DFT results

CdZnW2O8 (cadmium zinc tungsten oxide) (P2, no. 3), under uniaxial strain of +1.2% in the [100] direction
functional: PBE0@PBE
calculated band gap: 5.43 eV

CSiO4 (C2221, no. 20)
functional: MACE-MPA-0 (machine-learned potential)
bulk modulus: 54 GPa

Ti2N2O (Cmc21, no. 36), (010) biaxial strain, ε = +1.5%
functional: GGA-PBEsol
lattice constant a: 10.18 Å
lattice constant b: 5.833 Å
lattice constant c: 5.508 Å
density: 2.839 g/cm³
mean distance to the nearest neighbour: 1.847 Å
shortest distance from O to its first shell of neighbours: 1.821 Å

Au2PbPAs (Amm2, no. 38)
functional: GGA-PBEsol
volume: 22.4 Å³ per atom

CsKPtF6 (cesium potassium platinum fluoride) (F-43m, no. 216), under uniaxial strain of +1% in the [111] direction
functional: GGA-PBEsol
lattice constant a: 8.715 Å
density: 4.829 g/cm³
mean distance to the nearest neighbour: 2.201 Å
shortest distance from F to its first shell of neighbours: 1.952 Å
longest distance from F to its first shell of neighbours: 1.952 Å
mean transverse strain: -0.334 %

TaCo2 (Fd-3m), +1% biaxial strain in the (111) plane, other dimensions held
functional: EAM (force field)
energy relative to the unstrained cell: 3.471 meV/atom
mean in-plane stress, positive in tension: 4.171 GPa

VZr3S2Se6 (Pm)
functional: PBE+D3(BJ)
magnetic moment: 0.09 μB per atom

TiMoRh3Co3 intermetallic (P4mm, no. 99), (001) biaxial strain, ε = +0.8%
functional: SCAN
calculated band gap: 0.00 eV

MgGePBi (R3m, no. 160), under uniaxial strain of +1.6% in the [1-100] direction
functional: GGA-PBE
remark: doubtful: the k-mesh, or the interpolation on it, may be too coarse
uniaxial stress, positive in tension: 1.207 GPa

half-Heusler LiZnP, in the LiZnAs lattice
functional: vdW-DF-C09
bulk modulus: 44 GPa

TiCo2Al intermetallic (P4/mmm, no. 123)
functional: GGA-PBEsol
volume: 11.9 Å³ per atom

Tm4CoGa6Al6 intermetallic (Im-3m, no. 229)
functional: GGA-PBE
lattice constant a: 8.520 Å